Calculated properties

Hf₃Si₂O₁₀ (R3̄m, rhombohedral), constrained to the Hf₃V₂O₁₀ lattice
functional: DFT-r2SCAN
nearest-neighbor distance averaged over all atoms: 2.008 Å
average nearest-neighbor distance at the 8-coordinate Si site: 2.030 Å